crystal; system; theory; remark; mean ICOHP of the intact back bonds to Ti before the modification (surface O bonded to 1 H of the added atoms) [eV]; mean ICOHP of the intact back bonds to Ti after the modification (surface O bonded to 1 H of the added atoms) [eV]
fluorinated anatase TiO2(001), with 4.7 terminal F per nm², after adsorbing 6.2 HF per nm²; 1.28 nm² cell; r²SCAN+rVV10; "a rebuilt layer, which a real surface needn't reach; from a provisional projection"; -4.05; -2.48